Calculated properties

Crystal & Symmetry & Method & Result \\
\hline
cobalt rhodium niobium oxide (CoRhNbO$_{6}$) & P4$_{2}$nm, no. 102 & r²SCAN+U & Fermi-level DOS projected onto Co 3d orbitals (per eV per Co atom) 0.043; Fermi-level DOS projected onto Rh 4d orbitals (per eV per Rh atom) 0.26; Fermi-level DOS projected onto Nb 4d orbitals (per eV per Nb atom) 0.022; Fermi-level DOS projected onto O 2p orbitals (per eV per O atom) 0.043 \\
Ti5TaRh4 & P4/mmm & r2SCAN meta-GGA & Fermi-level DOS projected onto Ti 3d orbitals (per eV per Ti atom) 1.01; Fermi-level DOS projected onto Ta 5d orbitals (per eV per Ta atom) 0.84; Fermi-level DOS projected onto Rh 4d orbitals (per eV per Rh atom) 0.57 \\